Computed values

CoAl3 in P4/mmm, neutral Al vacancy (13-fold site), 32-atom cell, Co-rich / WC (remark: doubtful: it includes the strain energy of another functional's geometry) / defect formation enthalpy ΔH_f 1.78 eV
spinel cadmium selenochromite in No. 227, V_Cd⁰ center, 28-atom supercell, elemental reference states / r2SCAN / defect formation enthalpy ΔH_f 2.45 eV